Task: estimate the DFT (PBE) result for the (001) face of B1 CaSe (t_film = 8.8 Å).
Answer: calculated lowest direct bandgap 2.281 eV
Measurements on bulk CaSe (NaCl structure, Fm-3m) find a smallest direct gap of 4.9 eV (2 K, at X).

Task: estimate the revTPSS result for MnFeS2O8 [C2/m] (remark: doubtful: it includes the strain energy of another functional's geometry).
Answer: ΔE_mix vs. Cmcm MnSO4 and Cmcm FeSO4 -2.177 meV per atom

Q: What does PET-MAD-S 1.6 (machine-learned potential) give for LaPtIn [P-62m]?
A: The V/N is 24 Å^3/atom.

Task: estimate the DFT-LDA result for the (111) face of antifluorite Na2Te (t_film = 8.4 Å).
Answer: calculated lowest direct bandgap 2.380 eV